Calculated properties

DFT (r2SCAN) run on TiPdZn2 [F-43m], neutral titanium vacancy (V_Ti), 32-site supercell finished: density of states within about 0.4 eV of the Fermi energy = 0.542 states/eV per atom